Simulation summary

[r2SCAN+rVV10] ordered MgTe0.75Se0.25 (#115): rms vibrational amplitude of magnesium along a single axis at T = 0 K = 0.063 Å, rms vibrational amplitude of tellurium along a single axis at T = 0 K = 0.044 Å, rms vibrational amplitude of selenium along a single axis at T = 0 K = 0.047 Å
[DFT-r2SCAN] TlClO4 (#62): rms vibrational amplitude of thallium along a single axis at T = 0 K = 0.049 Å, rms vibrational amplitude of chlorine along a single axis at T = 0 K = 0.056 Å, rms vibrational amplitude of oxygen along a single axis at T = 0 K = 0.084 Å
[DFT-r2SCAN] lanthanum scandium chromium sulfide (La2ScCrS6) (#14): rms vibrational amplitude of lanthanum along a single axis at T = 0 K = 0.038 Å, rms vibrational amplitude of scandium along a single axis at T = 0 K = 0.046 Å, rms vibrational amplitude of chromium along a single axis at T = 0 K = 0.042 Å, rms vibrational amplitude of sulfur along a single axis at T = 0 K = 0.052 Å
[r2SCAN+rVV10] La4N2Te2S (#12): rms vibrational amplitude of lanthanum along a single axis at T = 0 K = 0.035 Å, rms vibrational amplitude of nitrogen along a single axis at T = 0 K = 0.059 Å, rms vibrational amplitude of tellurium along a single axis at T = 0 K = 0.040 Å, rms vibrational amplitude of sulfur along a single axis at T = 0 K = 0.052 Å